{"formula": "CaCl2F8", "sg": "No. 124", "xc": "PBE0", "formation energy [eV atom⁻¹]": -1.45}
{"formula": "CaMgHg", "sg": "Pnma", "xc": "r2SCAN meta-GGA", "energy width of the hyperbolic regime [eV]": 0.00, "CIELAB chroma C*_ab": 6, "color coordinate L*": 89, "a*": -2, "colour coordinate b*": 6, "minimum plasma frequency over polarization directions [eV]": 3.60}